{"formula": "Mo", "sg": "Im-3m", "case": "free-standing [110] NW (diameter 0.79 nm), 14 atoms per repeat, 300 K, current along the wire, by projection on atomic spheres", "xc": "DFT-r2SCAN", "remark": "magnetic here, unlike the bulk, perhaps spuriously", "ballistic conductance projected onto the under-coordinated atoms, normalised to the total [%]": 94.0}